RPBE//r2SCAN+rVV10 predicts that the reaction Hf(OiPr)4* → Hf vacancy + Hf(OiPr)4(g) at a top Hf atom (originally bonded to 6 F) on HfF$_{4}$(100) surface (1.52 nm^2 surface supercell) (remark: not checked against measurements; a state may be metastable) has a desorption energy of the etch product of 0.48 eV. r2SCAN meta-GGA gives an ordered alloy with N substituting for 1 of 16 Si atoms in Si (Fd$\bar{3}$m, No. 227) (electrically neutral R3m cell of Si$_{15}$N, shear loading along [11$\bar{2}$] on (111), fully relaxed apart from the imposed shear) (remark: the cell distorts with no load, and only one orientation of that was followed) a volume change (at 1.4% shear strain) of 0.0 %, a volume change (at 3.5% shear strain) of 0.0 %, a volume change (at 7% shear strain) of -0.1 %, a volume change (at 10.5% shear strain) of -0.2 %, a volume change (at 12.2% shear strain) of -0.3 % and a volume change (at 14% shear strain) of -0.5 %. RPBE predicts that an isolated Au adatom on Ag(100) (remark: the same calculation in r2SCAN+rVV10 missed its lab check on metal adatoms) has an adsorption energy from the free atom (negative if bound) of -2.321 eV. HSE06 hybrid DFT gives $\mathrm{F_{O}}$ in wurtzite BeO (P6$_{3}$mc, No. 186) (spin-polarized, total moment 0 μB at charge state -1 and 1 μB at charge state -2) (remark: one charge is never the lowest (negative U); such values missed their lab check) a relaxation energy (charge -1, from the geometry of charge -2) of 1.94 eV, a Huang Rhys factor (charge -1, from the geometry of charge -2) of 26, an effective phonon energy (charge -1, along the -1/-2 configuration coordinate) of 68 meV, an effective phonon energy (charge -2, along the -1/-2 configuration coordinate) of 63 meV and an emission width at 0 K (hole capture at charge -2) of 0.86 eV. RPBE//rev-vdW-DF2 predicts that the formation of Ni(PF$_{3}$)$_{3}$* and PF$_{3}$* from Ni(PF$_{3}$)$_{4}$* on the Al/Ni-terminated (110) facet of NiAl already carrying 21.9 Ni adatoms per nm² (cell cross-section 1.64 nm^2) (remark: may include the slab's own magnetism; the program warned about an electronic state; only an estimate, as no saddle converged; further bonds break past the saddle; the reactant is unbound in this method, so this means little) has an activation barrier from the adsorbed reactant of 1.39 eV. r2SCAN+rVV10//rev-vdW-DF2 gives H transfer from adsorbed CH$_{3}$CH$_{2}$OH to the surface, leaving adsorbed CH$_{3}$CH$_{2}$O, on Rh(111) already bearing 1.9 MeCp ligands per square nanometer (cell cross-section 1.57 nm^2) (remark: not checked against measurements; the slab's lower magnetic state isn't used) a reaction energy (each species adsorbed separately) of -0.28 eV. r2SCAN-D4/SMD//B3LYP-D4 gives the aqueous cleavage of the Si-O bond of Si(NH2)3-OSiH3 (a cluster model of silicon oxynitride) by water (helped by NH3) (3 further explicit waters, etchant at 1 mol/L, associative path) (remark: this method missed its lab check; probably overstates the barrier, as another protonated group would leave first) a Gibbs energy barrier at 25 °C (largest rise from the reactants or any minimum reached first, even off the path) of 73.5 kJ/mol and a log10 of the Eyring rate per bond in s⁻¹ (25 °C, 1 mol/L of etchant) of -0.1. RPBE on r2SCAN geometries gives $\mathrm{Mo_{Si}}$ in NiSi$_{2}$ (Fm$\bar{3}$m, No. 225) (chemical potentials bounded by the elemental phases or spontaneous vacancy formation, competing compounds not considered) (remark: not checked against measurements) a solution energy (Ni-rich, Mo from bulk Mo) of 0.69 eV and a solution energy (Si-rich, Mo from bulk Mo) of 1.16 eV. rev-vdW-DF2 gives an ordered monolayer of the sulfonic acid C18H38O3S (R-SO3H → RSO3* + ½ H2, R = octadecyl) on pristine (111) facet of Au (coverage 3.92 molecules nm⁻², 2 per surface cell) (remark: this kind of calculation missed its lab check; such changes were mostly too negative; without the herringbone reconstruction) a change in work function on coating of -0.12 eV. r2SCAN+rVV10 gives the band of the Al-Cl stretch of Cl bonded to Al and Mo (mixed with the antisymmetric Mo-Cl stretch of Cl bonded to Al and Mo; Al-Mo stretch of Mo bonded to four Al and four Cl; 3 modes per cell) at the reacting site before the step MoCl4* → MoCl3* + Cl* (earlier: MoCl5 dissociates at its bond to Cl) on pristine Al(111) slab (supercell cross-section 1.1 nm²) (remark: not checked against measurements) an infrared intensity (per cell, field normal to the surface) of 11 km/mol. PBEsol ΔSCF on r2SCAN+rVV10 geometries predicts that a surface O atom (bonded to 3 Zn, and to In of the adsorbate; 0.1 Å above the adsorbate-free surface's top heavy atom; one of 2 alike) beside the adsorbed product of the step InMe3 → InMe2* + Me* on bare (10$\bar{1}$0) facet of hexagonal wurtzite ZnO (surface coverage 0.75 nm⁻²) (remark: its lab check passed, but had no case like this; the product may have lower forms) has a core-level O 1s binding energy (from the vacuum level of the adsorbate-free surface, calibrated to one measured line) of 535.20 eV and a core-level O 1s binding-energy shift (relative to the substrate's own line) of -0.42 eV. r2SCAN+rVV10 predicts that polar Pca2₁ Hf$_{0.5}$Zr$_{0.5}$O$_{2}$ with cation-site fractions of 3.12% Al and 3.12% P (σ = 0, Hf$_{15}$Zr$_{15}$AlPO$_{64}$ SQS (one configuration), homogeneous P reversal through P4_2/nmc) (remark: the tetragonal structure is distorted) has a mean travel of the anions relative to the cations of 0.480 Å and an effective charge of an anion over its travel of -1.95 e. ωB97M-V//r2SCAN+rVV10 gives the reaction O-H* + SiH3(NiPr2) → O-SiH3* + HNiPr2 (first ligand exchange) on Si$_{0.5}$Ge$_{0.5}$(100) surface with every dimer capped by OH at Si and H at Ge, on alternating sides of the row (periodic surface cell, 1.22 nm²) (remark: r2SCAN+rVV10 missed its lab check on barriers; one random arrangement of the alloy) an activation barrier (from the adsorbed state) of 0.45 eV, a transition-state energy (relative to the separated reactants) of -0.31 eV, a reverse barrier (from the adsorbed products) of 0.97 eV and an overall barrier (largest rise from any state to a later one, desorption included) of 0.45 eV. r2SCAN meta-GGA predicts that rutile GeO$_{2}$ (P42/mnm) doped with Zr on 4.17% of the Ge sites (1.5×10²¹ cm⁻³) (periodic charge-neutral doping, pristine r2SCAN lattice constants) (remark: not checked against measurements) has a mean linear lattice strain if the cell were freed of 0.547 %, a lattice strain along c if the cell were freed of 0.640 %, a lattice strain perpendicular to c if the cell were freed of 0.501 %, a linear lattice strain per dopant density of 3.67 Å³ and a theoretical change in the band gap from the dopants' lattice strain alone of -0.232 eV. HSE06 hybrid DFT predicts that Sn on Ga's site next to a vacancy of As in zinc-blende GaAs (F-43m) (net spin 0 μB at charge +2 and 1 μB at charge +1) (remark: one charge is never the lowest (negative U); the carrier changes its orbital on the way; such barriers missed their lab check, and real ones can be far lower) has a Marcus capture barrier (electron capture at charge +2) of 0.03 eV, a classical capture barrier from the configuration-coordinate curves (hole capture at charge +1) of 0.30 eV and a Marcus capture barrier (hole capture at charge +1) of 0.06 eV. PBEsol ΔSCF on r2SCAN+rVV10 geometries gives a surface Si atom (bonded to O and 2 C, and to O of the adsorbate; 1.2 Å below the adsorbate-free surface's top heavy atom) beside reacted COS (turned into C2H3OS (with CH3 from the slab, on Si)) on trimethylsilylated α-cristobalite SiO$_{2}$(101) (2.4 OSiMe3/nm², 2.4 OH/nm²) (surface coverage 0.61 nm⁻²) (remark: its lab check passed, but had no case like this; one of several forms of this termination; other products may be lower) a core-level Si 2p3/2 binding energy (from the vacuum level of the adsorbate-free surface, calibrated to one measured line) of 106.65 eV and a core-level Si 2p3/2 binding-energy shift (relative to the substrate's own line) of -0.93 eV. r2SCAN+rVV10 predicts that the Ni adatom on the S side of free-standing monolayer Janus 2H-MoSSe (remark: such values missed their lab check) has a transition level above valence band (+1/0) of 0.11 eV, a transition level below conduction band (+1/0) of 1.55 eV and a transition level relative to the vacuum level (+1/0) of -5.77 eV. r2SCAN+rVV10//rev-vdW-DF2 predicts that the reaction Ni(CH2CHCH2)(Cp)* → Ni(CH2CCH2)(Cp)* + H* on Ni-terminated δ-Ni2Si(100) (axes b < a < c) precovered with 2.9 N(CH3)2 per nm² (cell cross-section 1.05 nm^2) (remark: the same calculation in rev-vdW-DF2 missed its lab check on clean surfaces' barriers; the layer rearranges into a higher form than its reference, and a lower one may exist; it binds differently on the clean surface) has an energy of the transition state less that on the clean surface, both relative to the gas of 1.48 eV. DFT (PBEsol) predicts that antipolar orthorhombic (Pbca) HfO2 with Ce on 12.5% of the cation sites (clamped to the polar phase's (111) plane at +2% biaxial strain, in its own lowest orientation, one quasi-random Hf28Ce4O64 cell) (remark: not checked against measurements) has a theoretical band gap (counting any defect levels) of 2.0 eV. DD-r2SCAN predicts that $\mathrm{Mg_{C}}$ in cubic diamond (C) (spin-polarized, total moment 3 μB at charge state +1 and 2 μB at charge state 0) (remark: such values missed their lab check) has an emission width at 0 K (electron capture at charge +1) of 0.28 eV and an emission width at 0 K (hole capture at charge 0) of 0.26 eV. r2SCAN+rVV10 predicts that a free-standing HfO$_{2}$ slab (parent phase: tetragonal P42/nmc, orientation: (101), cation layers: 6) (indexed with a = 3.6 Å, b = 3.6 Å, c = 5.2 Å, clean slab, 1 Hf replaced by Be in the middle layers, with 1 O vacancy, per 45 Å² cell) (remark: not checked against measurements; the doped film is only metastable) has a mean change on doping in the bond vectors of cation layer 1 (counted from the surface, mean of both faces) of 0.19 Å, a mean change on doping in the bond vectors of cation layer 2 (counted from the surface, mean of both faces) of 0.29 Å and a mean change on doping in the bond vectors of cation layer 3 (counted from the surface, mean of both faces) of 0.31 Å. HSE06 hybrid DFT gives $\mathrm{Ag_{Nb}}$ in ferroelectric LiNbO$_{3}$ (R3c, No. 161) a zero phonon line (electron capture at charge -2) of 2.86 eV, a relaxation energy (electron capture at charge -2) of 1.06 eV, a mean phonon energy (electron capture at charge -2) of 76 meV, a lower bound on the Huang Rhys factor (electron capture at charge -2) of 13.9, a classical barrier to nonradiative capture (electron capture at charge -2) of 0.77 eV and an emission peak if radiative (electron capture at charge -2) of 1.80 eV. r2SCAN meta-GGA predicts that an O atom (bonded to 3 In; 3.96 Å from the defect) at interstitial H (charge +1; as a hydroxyl; nearest metals In at 2.6 Å, In at 2.6 Å, In at 2.6 Å, In at 2.7 Å and In at 2.8 Å) in amorphous In$_{2}$O$_{3}$ (a-In$_{2}$O$_{3}$) (remark: not checked against measurements; a learned potential made the glass; without the cell's charged background, about 0.2 eV higher per unit of positive charge; with the core hole its sign may differ) has an initial-state O 1s binding-energy shift (relative to its element's mean in the defect-free film) of -0.86 eV and an initial-state O 1s binding-energy shift (relative to the same atom without the defect) of -0.14 eV. RPBE on rescaled r2SCAN geometries predicts that a free-standing (110) nanofilm (thickness 2.27 nm) of MoSi$_{2}$ (I4/mmm, No. 139) (10-layer slab at 300 K, current in the [1$\bar{1}$0] direction) (remark: not checked against measurements) has a ballistic conductance per width of 7.82 G₀/nm, a ballistic conductance per cross-sectional area of 0.265 ×10¹⁵ S/m², a ratio to the bulk's ballistic conductance per area of 2.29 and a ratio to the bulk's conductivity (at the same constant relaxation time) of 1.39. transition-state theory on r2SCAN+rVV10 predicts that a single Co adatom on Ru(0001) with Ir in a quarter of its top layer (remark: not checked against measurements; the added element's arrangement is assumed) has a rate per path of hopping in the easiest direction (25 °C) of 1.1e+09 s⁻¹, a rate per path of hopping in the easiest direction (100 °C) of 5.3e+09 s⁻¹, a rate per path of hopping in the easiest direction (250 °C) of 3.2e+10 s⁻¹ and a rate per path of hopping in the easiest direction (400 °C) of 8.5e+10 s⁻¹. r2SCAN meta-GGA gives an In atom (bonded to 5 O; to 6 O without the defect; 2.40 Å from the defect) at an O vacancy (charge 0; the missing O was bonded to 3 In and 1 Zn; nearest metals In at 2.1 Å, Zn at 2.1 Å, In at 2.1 Å, In at 2.4 Å and In at 3.8 Å) in amorphous In-Zn oxide (In:Zn = 5:1) (remark: such values missed their lab check, which had only other elements; a learned potential made the glass; it may ionize in a larger cell) a quadrupole coupling C_Q of ¹¹⁵In of 233 MHz and a field-gradient asymmetry η of 0.68. HSE06 hybrid DFT gives $\mathrm{Ni_{Si}}$ in 3C-SiC (3C polytype, charge 0, spin 1, about Cs symmetry, nucleus: Si with 4 C at 1.88 to 1.90 Å, 3.1 Å from the atom with the most spin, mean of 2 alike) a net spin on the atom (in its Voronoi cell) of 0.007 electrons, a net s spin on the atom (in its PAW sphere) of 0.002 electrons, a net p spin on the atom (in its PAW sphere) of 0.004 electrons and a net d spin on the atom (in its PAW sphere) of -0.001 electrons. HSE06 hybrid DFT gives interstitial F near the a-HfO$_{2}$/a-InGa$_{3}$Zn$_{2}$O$_{8}$ interface (depth of 5.4 Å in amorphous InGa$_{3}$Zn$_{2}$O$_{8}$ from interface 1, 1 Ga neighbor(s) in charge state +1, 2 Zn neighbor(s) in charge state -1) (remark: one site in one model; includes a wider rearrangement of the stack; involves a charge at which the stack's own anions bond to each other; the defect moves or rebonds away from this site; this method missed its lab check) a transition level above valence band of amorphous InGa3Zn2O8 (+1/-1) of 1.70 eV, a transition level below conduction band of amorphous InGa3Zn2O8 (+1/-1) of 1.16 eV, a transition level above valence band of amorphous HfO2 (+1/-1) of 1.30 eV and a transition level below conduction band of amorphous HfO2 (+1/-1) of 4.25 eV. HSE06 on r2SCAN geometries predicts that an O atom (bonded to 2 In and 2 Zn; 3.92 Å from the defect) at interstitial H (charge +1; as a hydroxyl; nearest metals Zn at 2.5 Å, In at 2.6 Å, In at 2.7 Å, Zn at 2.9 Å and In at 3.1 Å) in amorphous In-Ga-Zn oxide (In:Ga:Zn = 2:1:2) (remark: such values missed their lab check; a learned potential made the glass) has a quadrupole coupling C_Q of ¹⁷O of 3.18 MHz. rev-vdW-DF2 + harmonic transition-state theory predicts that outward H diffusion at Mo(111) (most weakly bound H of a 9.7 atoms/nm² adlayer (5 per cell), others left on the surface, from its most stable site ≤2.15 Å deep to the most stable surface site, no tunneling) (remark: not checked against measurements) has a log10 of the rate constant in s⁻¹ (200 °C) of 10.7, a log10 of the rate constant in s⁻¹ (300 °C) of 11.2 and a log10 of the rate constant in s⁻¹ (400 °C) of 11.5. all-electron r2SCAN ΔSCF on r2SCAN+rVV10 geometries predicts that an F atom (bonded to W; one of 4 alike) of gaseous tetrafluorooxotungsten (WOF4) (isolated molecule) (remark: its lab check passed, but lacked some of these elements) has a core-level F 1s binding-energy shift (relative to F bonded to H in gaseous HF) of -1.14 eV. harmonic transition-state theory on RPBE//rev-vdW-DF2 predicts that the reaction SiH3Cl* → SiH3* + Cl* on Si-terminated IrSi(011) (axes b < a < c) precovered with 8.9 Cl per nm² (cell cross-section 1.57 nm^2) (remark: the layer rearranges into a higher form than its reference, and a lower one may exist; the reactant is unbound in this method, so this means little) has a log10 of the forward rate constant in s⁻¹ (200 °C) of -17.2, a log10 of the forward rate constant in s⁻¹ (300 °C) of -12.2 and a log10 of the forward rate constant in s⁻¹ (400 °C) of -8.6.